Calculated properties

Within DFT (r2SCAN), the (001) facet of orthorhombic perovskite calcium iridate (10.5 Å slab) is found to have a mean distance to the nearest neighbour of 2.035 Å, a distance between the film's outermost nuclei of 9.894 Å and a shortest distance between two atoms of 1.903 Å.